* a (110) superlattice of perovskite SrTiO3 and LaAlO3, 1 and 1 cation planes in turn, stress-free, space group Pmma: r2SCAN+rVV10 (remark: not checked against measurements) average distance from Ti to its bonded neighbors 1.938 Å, shortest Ti–ligand distance 1.935 Å, effective co-ordination number of titanium 6, largest titanium shift from the ideal position 0.00 Å, largest oxygen shift from the ideal position 0.22 Å
* Al-doped anatase TiO2 with 2 Al substituting for Ti and 1 oxygen vacancy per 16 formula units, energetically most favorable arrangement found, stress-free cell (P2/m): r2SCAN+rVV10 (remark: not checked against measurements; its symmetry isn't settled) average distance from Ti to its bonded neighbors 1.933 Å, shortest Ti–ligand distance 1.772 Å, effective co-ordination number of titanium 5.8, largest titanium shift from the ideal position 0.28 Å, average distance from Al to its bonded neighbors 1.855 Å, shortest Al–ligand distance 1.818 Å
* TiO2 (rutile phase, 8-f.u. supercell, 4 Ti replaced with Zr), single quasirandom supercell with Cm symmetry at zero stress: r2SCAN+rVV10 (remark: not checked against measurements; its symmetry isn't settled) average distance from Ti to its bonded neighbors 1.962 Å, shortest Ti–ligand distance 1.855 Å, effective co-ordination number of titanium 5.7, largest titanium shift from the ideal position 0.17 Å, average distance from Zr to its bonded neighbors 2.084 Å, shortest Zr–ligand distance 2.030 Å
* TiO2 (rutile phase, 8-f.u. supercell, 1 Ti replaced with Si), P-1 structure, constrained to the IrO2 lattice in the (101) film plane: r2SCAN+rVV10 (remark: not checked against measurements) average distance from Ti to its bonded neighbors 1.945 Å, shortest Ti–ligand distance 1.875 Å, effective co-ordination number of titanium 5.8, largest titanium shift from the ideal position 0.15 Å, average distance from Si to its bonded neighbors 1.807 Å, shortest Si–ligand distance 1.779 Å
* brookite TiO2 with 2 Al for Ti and 2 Cl for O in 8 formula units, most stable configuration found, fully relaxed cell, P21 symmetry: r2SCAN+rVV10 (remark: not checked against measurements; the brookite cell's phonons weren't tested) average distance from Ti to its bonded neighbors 1.948 Å, effective co-ordination number of titanium 5.4, average distance from Al to its bonded neighbors 1.828 Å, effective co-ordination number of aluminum 4.2
* periodic stack of TiO2 and SiO2 (001) layers sharing one rutile lattice, sublayers of 2 and 1 cation planes, respectively, stress-free P21/c structure: r2SCAN+rVV10 (remark: not checked against measurements) average distance from Ti to its bonded neighbors 1.951 Å, shortest Ti–ligand distance 1.931 Å, effective co-ordination number of titanium 6, largest titanium shift from the ideal position 0.03 Å, average distance from Si to its bonded neighbors 1.789 Å, shortest Si–ligand distance 1.773 Å
* La-substituted rutile TiO2 with interstitial hydrogen (8-f.u. supercell, 1 La_Ti, 1 H_i), most stable configuration found, fully relaxed cell, P1 symmetry: r2SCAN+rVV10 (remark: not checked against measurements; the rutile cell is partly reconstructed) average distance from Ti to its bonded neighbors 1.922 Å, shortest Ti–ligand distance 1.772 Å, effective co-ordination number of titanium 5.2, largest titanium shift from the ideal position 0.55 Å, average distance from La to its bonded neighbors 2.373 Å, shortest La–ligand distance 2.294 Å
* anatase TiO2 with 1 Sn for Ti in 16 formula units, stress-free, space group P-4m2: r2SCAN+rVV10 (remark: not checked against measurements) average distance from Ti to its bonded neighbors 1.947 Å, shortest Ti–ligand distance 1.891 Å, effective co-ordination number of titanium 5.9, largest titanium shift from the ideal position 0.07 Å, average distance from Sn to its bonded neighbors 2.026 Å, shortest Sn–ligand distance 2.009 Å
* α-PbO2 phase of TiO2 with 1 Dy substituting for Ti and 1 F for O per 8-formula-unit cell, most stable configuration found, fully relaxed cell, P1 symmetry: r2SCAN+rVV10 (remark: not checked against measurements; the α-PbO2-type cell is partly reconstructed; the α-PbO2-type cell's phonons weren't tested) average distance from Ti to its bonded neighbors 1.935 Å, effective co-ordination number of titanium 5.3, average distance from Dy to its bonded neighbors 2.206 Å, effective co-ordination number of dysprosium 5.8
* anatase cell of 16 TiO2 units with Ga occupying 3 of the Ti sites and 1 of the interstitial sites, most stable configuration found, fully relaxed cell, P1 symmetry: r2SCAN+rVV10 (remark: not checked against measurements) average distance from Ti to its bonded neighbors 1.945 Å, effective co-ordination number of titanium 5.8, average distance from Ga to its bonded neighbors 1.948 Å, effective co-ordination number of gallium 5.6
* rutile polymorph of TiO2, (111) film strained 50% of the way to the lattice of SnO2, space group Cc: r2SCAN+rVV10 (remark: not checked against measurements) average distance from Ti to its bonded neighbors 1.959 Å, shortest Ti–ligand distance 1.871 Å, effective co-ordination number of titanium 5.7, largest titanium shift from the ideal position 0.13 Å, largest oxygen shift from the ideal position 0.03 Å
* 8-formula-unit anatase TiO2 cell containing 1 substitutional Ga_Ti and 1 interstitial H_i, most stable configuration found, fully relaxed cell, P1 symmetry: r2SCAN+rVV10 (remark: not checked against measurements) average distance from Ti to its bonded neighbors 1.944 Å, effective co-ordination number of titanium 5.9, average distance from Ga to its bonded neighbors 1.966 Å, effective co-ordination number of gallium 6, average distance from H to its bonded neighbors 0.979 Å, effective co-ordination number of hydrogen 1
* anatase-phase TiO2 in which 1 Lu and 1 Ta replace Ti atoms in a cell of 8 formula units, most stable configuration found, fully relaxed cell, P2 symmetry: r2SCAN+rVV10 (remark: not checked against measurements) average distance from Ti to its bonded neighbors 1.955 Å, effective co-ordination number of titanium 5.9, average distance from Lu to its bonded neighbors 2.119 Å, effective co-ordination number of lutetium 5.8, average distance from Ta to its bonded neighbors 1.956 Å, effective co-ordination number of tantalum 5.6
* TiO2 (rutile phase, 8-f.u. supercell, 1 Ti replaced with Ge), (001) film, +2% epitaxial strain, P-1 structure: r2SCAN+rVV10 (remark: not checked against measurements) average distance from Ti to its bonded neighbors 1.956 Å, shortest Ti–ligand distance 1.862 Å, effective co-ordination number of titanium 5.8, largest titanium shift from the ideal position 0.14 Å, average distance from Ge to its bonded neighbors 1.913 Å, shortest Ge–ligand distance 1.882 Å
* oxygen-deficient Ba-doped rutile TiO2 (1 Ti-site Ba and 1 O vacancy in 8 f.u.), stress-free Cm structure, most stable atomic arrangement found: r2SCAN+rVV10 (remark: not checked against measurements; the rutile cell is partly reconstructed) average distance from Ti to its bonded neighbors 1.901 Å, shortest Ti–ligand distance 1.709 Å, effective co-ordination number of titanium 4.9, largest titanium shift from the ideal position 0.74 Å, average distance from Ba to its bonded neighbors 2.607 Å, shortest Ba–ligand distance 2.461 Å
* Y/V co-substituted anatase TiO2 with 1 Y and 1 V on the Ti sublattice per 8 f.u., stress-free Cm structure, most stable atomic arrangement found: r2SCAN+rVV10 (remark: not checked against measurements) average distance from Ti to its bonded neighbors 1.937 Å, effective co-ordination number of titanium 5.7, average distance from Y to its bonded neighbors 2.226 Å, effective co-ordination number of yttrium 5.8, average distance from V to its bonded neighbors 1.790 Å, effective co-ordination number of vanadium 4.8